We ran HSE06@PBE on nitrogen replacing oxygen (site 3 of 3) in hafnium oxide (HfO2) (space group P21212, orthorhombic) (12.5% N) and found that its calculated gap between filled and empty levels is 2.634 eV, its net spin moment of the cell is 1 μB and its largest spin moment on one atom is 0.273 μB. We ran HSE06 on a neutral carbon vacancy (site 1 of 2) in graphite (C) (space group P63/mmc, hexagonal) (under +3% of biaxial strain in the (0001) plane, 48-atom cell) (remark: doubtful: the moment doesn't fit the electron count, so bands are partly filled on this k-mesh) and found that its calculated gap between filled and empty levels is 0.000 eV, its net spin moment of the cell is 3 μB and its largest spin moment on one atom is 0.324 μB. We ran GFN1-xTB (tight binding) on a neutral carbon monovacancy in SnCSi6 (space group P-42m, tetragonal) (32-atom cell) and found that its calculated gap between filled and empty levels is 0.000 eV. We ran HSEsol on a neutral C vacancy in tetragonal SrC2 (space group I4/mmm) (48-atom cell) and found that its calculated gap between filled and empty levels is 0.390 eV, its net spin moment of the cell is 2 μB and its largest spin moment on one atom is 0.907 μB. We ran PBE+D3(BJ) on BiSb3Te6 (space group Cm, monoclinic) and found that its calculated gap between filled and empty levels is 0.024 eV. When a neutral Si interstitial in Si (space group R-3m) (under +1% of biaxial strain in the (111) plane, 32-atom cell) is calculated with PBEsol, the calculated gap between filled and empty levels is 0.000 eV. When antimony replacing germanium in ordered Si0.5Ge0.5 (space group Pnma, orthorhombic) (1 in 16) is calculated with PBE, the calculated gap between filled and empty levels is 0.000 eV. When iron replacing manganese in 2-MnP4 (space group P-1, triclinic) (25% Fe) is calculated with SCAN (remark: doubtful), the calculated gap between filled and empty levels is 0.189 eV. We ran HSE06 on Co substituting for Fe in rhombohedral BiFeO3 (space group R3c) (1 in 6) and found that its calculated gap between filled and empty levels is 2.343 eV, its net spin moment of the cell is 1 μB and its largest spin moment on one atom is 3.928 μB. When phosphorus replacing silicon (site 8 of 8) in ordered W0.5Mo0.5Si2 (space group P2, monoclinic) (8.33% P) is calculated with r2SCAN, the calculated gap between filled and empty levels is 0.000 eV. We ran PBE0 on a neutral zinc monovacancy in potassium zinc phosphide (K4ZnP2) (space group R-3m, rhombohedral) (under +1% of biaxial strain in the (0001) plane, 28-atom cell) and found that its calculated gap between filled and empty levels is 1.451 eV. We ran PBEsol on a neutral nickel monovacancy in calcium nickel oxide (CaNi2O4) (space group C2/c, monoclinic) (28-atom cell) and found that its calculated gap between filled and empty levels is 0.184 eV and its calculated widest gap near the Fermi level is 0.220 eV.